DFT results

AFQMC on cohesion (with the RPA's size correction) run on bismuth phosphate (BiPO4) (P2_1/m) finished: AFQMC atomization energy per atom = 4.92 eV/atom, correlation share of E_coh = 46.6 %
the relaxation of a second structure type (r2SCAN+rVV10) run on CsCdAs (P4/nmm) finished: ΔEg^DFT (initial phase → half-Heusler) = -0.46 eV, volumetric change ΔV/V on adopting the C1_b (half-Heusler) structure = 12.8 %